1. Cd3Hg2S2Te8Zn5 in No. 1: r²SCAN heat of formation -0.53 eV per atom